Computed values

r2SCAN+rVV10 with HSE06 band edges predicts that a monoclinic ZnWO4(110)/monoclinic Mg3P2O8(011) junction has a valence-band offset (ZnWO4 minus Mg3P2O8) of -0.894 eV and a conduction-band offset (ZnWO4 minus Mg3P2O8) of -3.79 eV.
r2SCAN+rVV10 predicts that hexagonal Tb(0001) deposited on hexagonal AlN(0001)A (remark: this method failed a lab check: work of separation) has a work of interfacial separation of 3.42 J m⁻².
r2SCAN+rVV10 predicts that tetragonal HfH2(101) deposited on orthorhombic Ca3VN3(010) has a shortest film–substrate distance of 2.18 angstrom and an interface dipole Δ of 2.41 eV.
r2SCAN+rVV10 with HSE06 band edges predicts that an orthorhombic ThS2(001)/rhombohedral YOF(0001) junction has a valence-band offset (ThS2 minus YOF) of 3.08 eV and a conduction-band offset (ThS2 minus YOF) of -1.93 eV.
r2SCAN predicts that the Al2O3–Y3Pd interface (remark: a learned potential made the glass) has a workfunction of the detached gate metal of 2.95 eV.
r2SCAN+rVV10 with HSE06 band edges gives monolayer CdCl2 stacked on monolayer MgAl2Se4 (remark: this method failed a lab check: barrier for holes) a valence-band offset (MgAl2Se4 minus CdCl2) of 3.60 eV.
r2SCAN+rVV10 predicts that Pca21 CoAsS(010) on Fd-3m Ge(100) has a work of interfacial separation of 1.40 J m⁻², a shortest film–substrate distance of 2.38 angstrom and an interface dipole Δ of 0.763 eV.
r2SCAN+rVV10 gives fcc Cu(111) deposited on cubic KCl(100) a shortest film–substrate distance of 2.74 angstrom and an interface dipole Δ of 1.73 eV.